{"compound": "Ag2CuNi", "space_group": "Cmmm", "system": "1 + 1 superlattice", "method": "WC", "theoretical band gap [eV]": 0.0}
{"compound": "MnFePtNi3", "space_group": "Pmmm", "system": "2 + 2 superlattice", "method": "r2SCAN", "theoretical band gap [eV]": 0.0}
{"compound": "B2 HfRu", "space_group": "Pm-3m", "method": "HSE06", "theoretical band gap [eV]": 0.0}
{"compound": "SrCu2O2", "space_group": "I4_1/amd", "method": "optB88-vdW", "theoretical band gap [eV]": 1.9, "expt.": "band gap 3.3 eV (298 K)"}
{"compound": "Ba2SnPbO6", "space_group": "P4/mmm", "system": "1 + 1 superlattice", "method": "HISS", "remark": "doubtful", "theoretical band gap [eV]": 1.3}
{"compound": "BaPd2Ga", "space_group": "R-3m", "method": "PBEsol", "theoretical band gap [eV]": 0.0}
{"compound": "BaAu3Ga", "space_group": "I4mm", "method": "vdW-DF-cx", "theoretical band gap [eV]": 0.0}
{"compound": "BaSrNi2S6", "space_group": "P-6m2", "system": "1 + 1 superlattice", "method": "HSE06", "remark": "doubtful", "theoretical band gap [eV]": 0.5}
{"compound": "Rb2CaMgSb2", "space_group": "P-4m2", "method": "WC", "theoretical band gap [eV]": 1.1}
{"compound": "AuB2", "space_group": "P6/mmm", "method": "r2SCAN", "theoretical band gap [eV]": 0.0}
{"compound": "ZrMnCoPb", "space_group": "F-43m", "method": "r2SCAN+rVV10", "remark": "not the ground state; doubtful: the cells may be in different spin or electronic states, so their differences needn't come from the stated change", "theoretical band gap [eV]": 0.0}
{"compound": "CaRhSi", "space_group": "P4/nmm", "method": "r2SCAN", "theoretical band gap [eV]": 0.0}
{"compound": "4H-SnSe2", "method": "HSE06+D3", "theoretical band gap [eV]": 1.3, "expt.": "SnSe2 (phase not stated): band gap 1.0 eV (single crystal, indirect)"}
{"compound": "Te2As2S", "system": "sheet, two layers, parallel, Te over Te", "method": "v2-sregTM", "theoretical band gap [eV]": 0.9}
{"compound": "Nb2S", "space_group": "P4/nmm", "method": "LDA", "theoretical band gap [eV]": 0.0}
{"compound": "TaRhCuNi3", "space_group": "R3m", "method": "HSE06", "theoretical band gap [eV]": 0.0}
{"compound": "Cr3Sn", "space_group": "Pm-3n", "method": "LDA", "theoretical band gap [eV]": 0.0}
{"compound": "BaCo3Pb2", "space_group": "P6/mmm", "method": "HSE06", "remark": "doubtful: the cell isn't fully relaxed", "theoretical band gap [eV]": 0.0}
{"compound": "TaNbV2Cr2", "space_group": "P-4m2", "system": "2 + 2 superlattice", "method": "OFR2", "theoretical band gap [eV]": 0.0}
{"compound": "CsScTe2", "space_group": "R-3m", "method": "HSE06", "theoretical band gap [eV]": 1.6}
{"compound": "Ta3Zn", "space_group": "Pm-3n", "method": "r2SCAN", "theoretical band gap [eV]": 0.0}
{"compound": "YLuH2ClI3", "space_group": "P3m1", "system": "1 + 1 superlattice", "method": "HSE06+D3", "theoretical band gap [eV]": 4.0}
{"compound": "Cs3RbSn4Sb4", "space_group": "Cm", "method": "HSE06", "theoretical band gap [eV]": 0.5}
{"compound": "LaGaTe2", "space_group": "Pmn2_1", "method": "LDA+SOC", "theoretical band gap [eV]": 1.0}